We ran r2SCAN+rVV10 on CuGePSe [#29] and found that its magnetic moment is 0.00 μB/atom.

When MnZn8 [I4/mmm] is calculated with r2SCAN meta-GGA, the magnetic moment is 0.00 μB/atom.

When V2Ba3O7 [#139] is calculated with HSE06 hybrid DFT, the magnetic moment is 0.00 μB/atom.

We ran r2SCAN+U on Al7Cu4LuO16 [#10] and found that its magnetic moment is 0.00 μB/atom.

We ran r2SCAN+D4 on As3Te4 [#166] and found that its magnetic moment is 0.00 μB/atom.

When ZrCu2Te3 [#12] is calculated with DFT (PBEsol), the magnetic moment is 0.00 μB/atom.

We ran r2SCAN meta-GGA on Al4Pr3Si6 [#164] (remark: 4f moments left out) and found that its magnetic moment is 0.00 μB/atom.

When 6H-Ru2CeBa3O9 is calculated with r2SCAN meta-GGA (remark: the magnetic order is undecided), the magnetic moment is 0.00 μB/atom.

When WNb7 [#139] is calculated with r2SCAN meta-GGA, the magnetic moment is 0.00 μB/atom.

We ran r2SCAN meta-GGA on InMg2 [#189] and found that its magnetic moment is 0.00 μB/atom.

We ran r2SCAN meta-GGA on Zr2Rh6H [Fm-3m] and found that its magnetic moment is 0.00 μB/atom.

We ran DFT (PBEsol) on Ni2NbSe3 [#11] and found that its magnetic moment is 0.00 μB/atom.

We ran r2SCAN meta-GGA on Mg3ZrZn4 [P4/mmm] and found that its magnetic moment is 0.00 μB/atom.

We ran r2SCAN+rVV10 on potassium aluminate (KAlO2) [#122] and found that its magnetic moment is 0.00 μB/atom.

When SnPtO4 [#65] is calculated with HSE06 hybrid DFT, the magnetic moment is 0.00 μB/atom.

We ran BEEF-vdW on PdCa [#221] and found that its magnetic moment is 0.00 μB/atom.

When Sc5Si2Sb2 [Cmce] is calculated with r2SCAN meta-GGA, the magnetic moment is 0.00 μB/atom.

When Sb14Te13S8 [R-3] is calculated with r2SCAN+rVV10, the magnetic moment is 0.00 μB/atom.

We ran r2SCAN+rVV10 on Ru2La3Ge4 [#12] and found that its magnetic moment is 0.00 μB/atom.

When pyrochlore gadolinium hafnate is calculated with HSE06 hybrid DFT, the magnetic moment is 0.00 μB/atom.

We ran r2SCAN+rVV10 on TiCu2Cs2Te4 [#21] and found that its magnetic moment is 0.00 μB/atom.

We ran r2SCAN meta-GGA on La4Cu3O4S4 [I-42m] and found that its magnetic moment is 0.00 μB/atom.

We ran r2SCAN+rVV10 on Mg3Li2Si2 [#160] and found that its magnetic moment is 0.00 μB/atom.

When GaZnAsS [#29] is calculated with HSE06+D3, the magnetic moment is 0.00 μB/atom.

When TcW6Ba24SbO48 [#225] is calculated with r2SCAN meta-GGA, the magnetic moment is 0.00 μB/atom.

We ran r2SCAN+U on Ruddlesden-Popper CoNdSrO4 [#107] (remark: 4f moments left out) and found that its magnetic moment is 0.00 μB/atom.

When Li2MgZrO4 [Imm2] is calculated with r2SCAN+rVV10, the magnetic moment is 0.00 μB/atom.

We ran r2SCANh on Nb8Sn7ZnO28 [#5] and found that its magnetic moment is 0.00 μB/atom.

When HfLiON [#109] is calculated with r2SCAN+rVV10, the magnetic moment is 0.00 μB/atom.

We ran r2SCAN meta-GGA on WB26N27 [#8] (remark: the magnetic order is undecided) and found that its magnetic moment is 0.02 μB/atom.

We ran r2SCAN meta-GGA on In2BaTe2Se2 [#66] and found that its magnetic moment is 0.00 μB/atom.

We ran r2SCAN meta-GGA on K2Se2O7 [#15] and found that its magnetic moment is 0.00 μB/atom.